Simulation summary

Within PBEsol+SOC, HfPdAs (space group No. 189) is found to have a maximum phonon energy of 31 meV. Within DFT-r2SCAN, SrSnP (space group P4/nmm) is found to have a maximum phonon energy of 48 meV. Ca2NiPdZn (space group No. 44) was studied in DFT-r2SCAN, where its maximum phonon energy equals 29 meV. Within DFT-r2SCAN, Hf5Ge3 (space group No. 193) is found to have a maximum phonon energy of 32 meV.